tetragonal YNi$_4$In$_6$ (space group No. 121) | r2SCAN | crystallographic density D$_x$: 8.04 g/cm^3 | signed distance to the hull of all other phases (positive above): -4 meV per atom | cohesion energy: 3.72 eV per atom | D(E$_F$): 0.28 per eV per atom